Simulation summary

formula, symmetry, case, functional, remark, result
"hydroxylated monoclinic HfO2(001), with 7.6 bridging OH per nm²", -, "N atom (in C12H29N3Ta; bonded to 2 C and Ta, and to Hf of the surface) of the adsorbed product of the step O-H* + Ta(NtBu)(NEt2)3 → O-Ta(NtBu)(NEt2)2* + HNEt2, coverage 0.95 per nm²", r2SCAN+rVV10, the product may have lower forms, length of the shortest nitrogen–carbon bond 1.48 angstrom; longest N–C bond 1.50 angstrom; bond distance R(N–Ta) 2.14 angstrom; adsorbate–substrate bond distance d(N–Hf) 2.55 angstrom; Δz above the uppermost heavy atom of the adsorbate-free surface 1.5 angstrom
diamond (carbon), -, "Vac_C–Mg_C, charge -3, spin 1/2, about Ci symmetry, nucleus: C with 4 C at 1.53 to 1.55 Å, 2.42 Å from the atom with the most spin, mean of 2 alike", PBEsol on HSE06 geometries, not a gapped ground state in this method, A_iso(¹³C) 7.62 MHz; axial component b of the carbon-13 hyperfine tensor (A∥ = a + 2b) 1.46 MHz; Voronoi atomic spin population ρ 0.011 electrons
copper (Cu), "Fm-3m, #225", "Ti-F complex formed by replacing two Cu atoms with one Ti and one F, separated by 1.90 Å, their lattice sites by 2.53 Å, 4 host atoms adjacent to both, 108-site supercell", RPBE on rescaled r2SCAN geometries, the same calculation in r2SCAN missed its lab check on indium's pairs in Cu and Ag, Eb (positive if bound) 0.793 eV
Cu₃Al, "Pmmn, #59", "Vac_Cu–Cᵢ, vacant Cu 2b position, lattice parameter a < b", r²SCAN, not checked against measurements; a lower pair with a displaced host atom isn't counted, "formation energy above that of the most favorable C site, at the Cu-rich extreme where the formation energy of a native defect falls to zero 0.91 eV; formation energy above that of the most favorable C site, at the Al-rich extreme where the formation energy of a native defect falls to zero 0.72 eV; relative formation energy of C (most stable site = 0) at chemical potentials midway between the two limits 0.82 eV"
water-phase oxidation of Si-Si in the silicon model cluster SiH(SiH₃)(OH)-SiH₃ by peroxyacetic acid with HF, -, "microsolvated by 3 additional waters, 1 M etchant with its components preassociated, oxidation via a stepwise route", LC-ωPBE-D3(BJ)/SMD//B3LYP-D4, this method missed its lab check; the change with temperature is unreliable, log10 of the Eyring rate constant per bond (s⁻¹) at 80 °C and 1 M preassociated etchant -2.6
ZB indium(III) phosphide, -, "Vac_In–Se_P, global-minimum configuration found for each charge state", DD-r2SCAN, the spin is unsure, acceptor ionization energy (0/−) 0.46 eV; pressure coefficient of the energy separation from the VBM up to the (0/-1) level -38 meV/GPa; pressure coefficient of the energy separation from the (0/-1) level up to the CBM 126 meV/GPa
hexagonal gallium(III) nitride, -, "Vac_Ga–Fe_Ga, global-minimum configuration found for each charge state", DD-r2SCAN, the spin is unsure; not checked against measurements, acceptor ionization energy (0/−) 1.71 eV; pressure coefficient of the energy separation from the VBM up to the (0/-1) level -1 meV/GPa; pressure coefficient of the energy separation from the (0/-1) level up to the CBM 39 meV/GPa
niobium mononitride (NbN), "P-6m2, #187", "osmium diffusion via vacancies, at a N lattice site with a paired N vacancy, rich limits bounded by the pure elements or by spontaneously forming vacancies, no competing compounds included", optB86b-vdW on r2SCAN geometries, the same calculation in r2SCAN missed its lab check; may not be converged with the cell's size; diffusion in real samples may be far faster, diffusion activation energy at the equilibrium vacancy concentration under Nb-rich conditions 3.26 eV; diffusion activation energy at the equilibrium vacancy concentration under N-rich conditions 5.93 eV
wurtzite ZnO, P63mc, "As on O's site, net spin 2 μB at charge +1 and 1 μB at charge 0", HSE, such values missed their lab check, "reorganization energy in charge state +1, from the optimized geometry of charge state 0 0.64 eV; mean number of phonons emitted (Huang–Rhys factor) on relaxing in charge state +1 from the charge 0 geometry 24; effective vibrational quantum ħΩ at charge +1 along the generalized coordinate Q between charge states +1 and 0 21 meV; reorganization energy in charge state 0, from the optimized geometry of charge state +1 0.67 eV; mean number of phonons emitted (Huang–Rhys factor) on relaxing in charge state 0 from the charge +1 geometry 22; effective vibrational quantum ħΩ at charge 0 along the generalized coordinate Q between charge states +1 and 0 24 meV"
am-InGaZnO₄ with a surface OH concentration of 6.9 per nm², -, "surface O atom (bonded to 2 Ga, and to Ta of the adsorbate; 1.5 Å below the adsorbate-free surface's top heavy atom) beside the adsorbed product of the step O-Ta(NtBu)(NEt2)2* + H2O → O-Ta(NtBu)(NEt2)(OH)* + HNEt2 (earlier: Ta(NtBu)(NEt2)3 binds at O-H and loses NEt2 as HNEt2), surface coverage 0.86 nm⁻²", r2SCAN on r2SCAN+rVV10 geometries, "one small patch, and a learned potential made the glass; the surface is metastable, as it has a lower form; the product may have lower forms", Bader charge on O in the ground state -1.30 e; q_Bader(O) with the core hole (hole charge included) -0.79 e
"initially bare GaAs(110), then modified (added Cl: 5.9 per nm²)", -, "recoil ejection of GaCl from the surface, kick along the outward normal to the group GaCl as a whole, which has 2 Ga-As and 1 Ga-Cl bonds to the surface and whose Ga lies 1.95 Å below the highest atom, 1.35 nm² cell at 0 K", HSE06 on r2SCAN geometries, not checked against measurements, unrelaxed removal energy of neutral GaCl (all atoms fixed) 3.20 eV
the reaction H2* → 2 H* on Al/Co-terminated CoAl(110) precovered with 3.3 N(CH3)2 per nm², -, 0.91 nm² cell, rev-vdW-DF2, this method missed its lab check on clean surfaces' barriers; the saddle is mainly another motion than the bond's breaking; the clean surface's value is doubtful, "coverage-induced shift of the transition-state energy from its clean-surface value, both relative to the gas phase 0.01 eV"
SiBrI₂* dissociation into SiI₂* and Br* on the Si-terminated C49-TiSi₂(021) surface (a < c < b), -, -, harmonic transition-state theory on rev-vdW-DF2, this method missed its lab check on barriers; the surface itself rearranges; an adsorbate has partly split, lg(k_fwd/s⁻¹) at 200 °C 9.0; lg(k_fwd/s⁻¹) at 300 °C 9.7; lg(k_fwd/s⁻¹) at 400 °C 10.2
alpha-Al2O3, R-3c, "Ca on Al's site next to interstitial Cu, charge -1, spin 1/2, about C3 symmetry, nucleus: O with 4 Al at 1.80 to 2.00 Å, 4.42 Å from the atom with the most spin, mean of 3 alike", DD-PBE0 on HSE06 geometries, this charge is never the stable one, isotropic ¹⁷O hyperfine constant A_iso -9.06 MHz; uniaxial hyperfine constant b of the oxygen-17 nucleus (A∥ = a + 2b) -0.59 MHz; Voronoi atomic spin population ρ 0.004 electrons
aqueous [SiO(C7H4O3)(OH)2]²⁻, -, "tetrahedral, singlet, ligand bound by 1 phenolic O; ligand, in any protonation state: salicylate", ωB97M-V/SMD//B3LYP-D4 with no outer waters, -, IAO-derived charge on the silicon atom 1.85 e; intrinsic atomic orbital charge on the salicylate ligand -1.48 e; average OH ligand charge (IAO) -0.57 e; IAO-derived charge on the oxo (=O) ligand -1.23 e; most positive IAO partial charge among the hydrogen atoms 0.408 e
alpha-quartz silicon dioxide, "P3₂21, #154", "Sn_Si–As_Si, charge 0, spin 1/2, about C1 symmetry, nucleus: O with 1 Si at 1.63 Å and 1 As at 1.83 Å, 1.83 Å from the atom with the most spin", HSE, this charge is never the stable one, local p-channel spin population (PAW-sphere projection) 0.183 electrons